formula & space group & case & theory & result \\
\hline
YSeF & No. 187 & Sr atom occupying an Y lattice site, substitution level 1/8 & DFT-HSE06 & calculated maximum gap around the Fermi energy 2.422 eV; calculated E$_{LUMO}$ − E$_{HOMO}$ 0.000 eV \\
MgScSnN3 & Cc & P substituting for N (next to 1 Mg, 2 Sc and 1 Sn), 1 in 24 & DFT-HSE06 & calculated maximum gap around the Fermi energy 2.932 eV; calculated E$_{LUMO}$ − E$_{HOMO}$ 2.932 eV \\
ordered PbSe$_{0.25}$Te$_{0.75}$ & No. 65 & neutral Pb vacancy (next to 2 Se and 4 Te), 32-atom supercell & DFT-HSE06 & calculated maximum gap around the Fermi energy 1.060 eV; calculated E$_{LUMO}$ − E$_{HOMO}$ 0.000 eV \\
NbBr$_2$I$_2$ & No. 71 & Se atom occupying an I lattice site (site 1 of 2), substitution level 1/16 & HSE06+SOC & calculated maximum gap around the Fermi energy 1.324 eV; calculated E$_{LUMO}$ − E$_{HOMO}$ 1.324 eV; total spin moment per cell 0.996 Bohr magnetons; maximum local spin moment 0.404 Bohr magnetons; magnitude of the largest atomic orbital magnetic moment 0.008 Bohr magnetons \\